Simulation summary

La6As3Te2Se [C2/m, #12] | r2SCAN+rVV10 | average partial charge on lanthanum by Bader partitioning: 1.59 e | average partial charge on arsenic by Bader partitioning: -1.80 e | average partial charge on tellurium by Bader partitioning: -1.36 e | average partial charge on selenium by Bader partitioning: -1.44 e